Q: What does MS2 give for strontium niobium oxide (Sr7Nb2O12) [R-3, no. 148]?
A: The calculated E_gap is 3.29 eV.

Q: What does r²SCAN give for Zr37N38 [R-3]?
A: The B_0 is 257 GPa.

Task: estimate the r2SCAN+rVV10 result for rubidium zinc selenide (Rb2Zn13Se14) [P-4m2, no. 115].
Answer: ΔE_f -0.85 eV/atom

Q: What does r²SCAN give for the (01-11) facet of CoFe3Mn3RuZr4 [P3m1, no. 156]?
A: The γ_surf is 2.22 J/m².

Task: estimate the r²SCAN result for the (11-22) surface of Zr5Sn3O [P63/mcm].
Answer: work function 3.80 eV

Q: What does r²SCAN give for tantalum manganese iron silicide (TaMnFeSi) [F-43m, no. 216]?
A: The mean atomic volume is 12.2 Å3/atom.

Task: estimate the r²SCAN result for lutetium telluride (Lu4Te5) [P-1, no. 2].
Answer: crystal density 8.23 g/cm3, energy above the lowest-energy combination of other phases -2 meV atom⁻¹, crystal binding energy relative to isolated atoms 4.65 eV/atom and DOS at E_F 0.35 per eV per atom

Q: What does r2SCAN+rVV10 give for Rb3K(TeO3)2 [P-3]?
A: The electron effective mass m* is 1.32 m0.

Q: What does HSE06, with the vacuum from r2SCAN+rVV10 give for the (010) facet of copper niobium fluoride (CuNbF8) [P2/c, no. 13]?
A: The ionisation energy calculated with HSE06 is 11.80 eV and the HSE06 electron affinity of the most stable surface is 8.07 eV.

Task: estimate the GGA-PBEsol result for intermetallic Pt2AgHg2 [I4/mmm, no. 139].
Answer: ΔE_f 0.05 eV/atom

Task: estimate the HSE result for Bi2O14RuSbSe2 [P-31c, no. 163].
Answer: calculated E_gap 1.94 eV

Q: What does r2SCAN+rVV10 give for Al3As4Na9Sb2 [Ibam, no. 72]?
A: The ΔE_f is -0.59 eV/atom.

Task: estimate the r2SCAN+rVV10 result for the (010) surface of CaSnTe2 [Cmcm].
Answer: γ_surf 0.19 J/m²

Task: estimate the r²SCAN result for potassium hafnium tantalum nitride (KHf2Ta3N6) [P-6m2, no. 187].
Answer: rigidity modulus 127 GPa and elastic modulus 320 GPa

Q: What does r²SCAN give for the (21-31) facet of hafnium nitride (Hf12N13) [R-3, no. 148]?
A: The γ_surf is 1.74 J/m².

Task: estimate the HSE result for potassium indium selenide (KInSe) [P63mc, no. 186].
Answer: calculated E_gap 1.88 eV